First-principles data

crystal, system, theory, remark, ¹¹⁵In quadrupole coupling C_Q (eQV_zz/h) [MHz], quadrupolar asymmetry parameter ηQ
a-InGaZnO₄ at a low density of 5.24 g/cm³, "In atom (with a share of the trapped electrons; neighbours O at 2.10, 2.12 and 2.15 Å; nearest metal Ga at 2.60 Å; 4.62 Å from the defect) at interstitial H (charge -1; as a hydroxyl; nearest metals Ga at 2.5 Å, In at 2.6 Å, In at 2.8 Å, In at 2.8 Å and In at 3.1 Å)", HSE06 on r2SCAN geometries, "such values missed their lab check, which had only other elements; a learned potential made the glass; metals trap two of the electrons, and in HSE06 such forms are almost never as stable as charge +1", -351, 0.78